Simulation summary

Crystal & Symmetry & Functional & Distance from Sm to its farthest first-shell neighbor [Å] \\
\hline
SmYO$_2$Br$_2$ & Imma & rVV10 & 2.322 \\